| compound | space group | system | method | workfunction [eV] |
|---|---|---|---|---|
| orthorhombic Cu<sub>4</sub>Te<sub>5</sub>S | Pmmn | (010)-oriented surface | r2SCAN meta-GGA | 4.7 |
| cubic W-Ir-In-Ga compound W<sub>4</sub>Ir<sub>4</sub>In<sub>3</sub>Ga | P-43m | (110)-oriented surface | DFT (PBEsol) | 4.1 |
| rhombohedral Zr-W-Re compound Zr<sub>2</sub>W<sub>3</sub>Re | R-3m | (12-32)-oriented surface | r2SCAN meta-GGA | 3.9 |
| monoclinic La<sub>3</sub>InHf<sub>5</sub>Se<sub>3</sub>S<sub>10</sub> | C2/m | (001)-oriented surface | r2SCAN meta-GGA | 3.6 |
| Sc5Nb6N12 | R-3m | (0001) surface | r2SCAN meta-GGA | 6.2 |
| Ir3In6Te | Fmm2 | (100) surface | r2SCAN meta-GGA | 4.2 |
| L12 YPd<sub>3</sub> | Pm-3m | (110)-oriented surface | r2SCAN meta-GGA | 4.0 |
| hexagonal Zr<sub>5</sub>Si<sub>3</sub>C | P6<sub>3</sub>/mcm | (10-12)-oriented surface | r2SCAN meta-GGA | 4.0 |